formula & space group & case & method & N(E) within ~0.2 eV of E$_F$ [states/eV per atom] \\
\hline
tetragonal Pt$_3$Rh & #139 & (100) surface plane, film thickness 9.7 Å & r2SCAN+SOC & 1.642 \\